Q: What does r2SCAN meta-GGA give for orthorhombic SrCu2ZnGa in Imm2?
A: The absorption cross section per particle volume (C_abs/V) for a small sphere immersed in water, 400 to 700 nm is 23 μm²/μm³ and the absorption cross section per particle volume (C_abs/V) for a small sphere immersed in water, 700 to 1350 nm is 3.7 μm²/μm³.

Q: What does r2SCAN with spin–orbit coupling give for Cu2ZnGeTeS3 in Cm?
A: The SOC-induced valence-band spin splitting is 5 meV, the valence-band linear Rashba/Dresselhaus spin-splitting coefficient is 0.42 eV Å, the spin splitting of the conduction band is 11 meV and the conduction-band spin-splitting constant α is 0.55 eV Å.

Task: estimate the r2SCAN meta-GGA result for orthorhombic Ag2PO4 in Fddd.
Answer: DOS at EF 0.26 per eV per atom

Q: What does r2SCAN shifted to the HSE06 gap give for hexagonal Ba3SrNb2O9 in P6_3/mmc?
A: The photon energy at which the direct absorption coefficient reaches 1 μm⁻¹ is 5.17 eV, the computed offset of the absorption onset above the band gap is 0.20 eV, the photon energy at which the direct absorption coefficient reaches 10 μm⁻¹ is 5.80 eV, the 589 nm absorption coefficient due to k-conserving transitions is 0.00 per μm and the ideal solar cell efficiency for a 0.5 μm thick absorber with direct absorption only is 0.0 %.

Q: What does r2SCAN meta-GGA give for rhombohedral Sc8GeTe4Se3 in R-3m?
A: The DOS at EF is 0.53 per eV per atom.

Task: estimate the r2SCAN meta-GGA result for orthorhombic CaZnOSe in Pnma.
Answer: magnitude of e²qQ/h at the Zn site 20.0 MHz, highest-frequency Zn NQR line 5.79 MHz, zz component of the O electric-field-gradient tensor in its principal axis system 5.66 ×10²¹ V/m², η of the EFG at O 0.68, magnitude of e²qQ/h at the O site 3.50 MHz and highest-frequency O NQR line 0.977 MHz

Task: estimate the r2SCAN meta-GGA result for rhombohedral LaMg3Ag4 in R-3m.
Answer: interband ε2 at 3 eV 7.1 and interband ε2 at 5 eV 4.3

Q: What does r2SCAN+rVV10 give for trigonal AgInGa2Cl8 in P-3?
A: The electron mass m* in the basal (ab) plane is 0.63 m0 and the me*[001] is 0.81 m0.